Computed values

- Ta$_4$AlC$_3$ MAX phase: B3LYP elastic tensor component C$_{33}$ 361 GPa, elastic tensor component C$_{44}$ 172 GPa, elastic tensor component C$_{66}$ 139 GPa
- NaOsO3 in Pnma: optB88-vdW elastic tensor component C$_{33}$ 253 GPa, elastic tensor component C$_{44}$ 65.9 GPa, elastic tensor component C$_{66}$ 72.4 GPa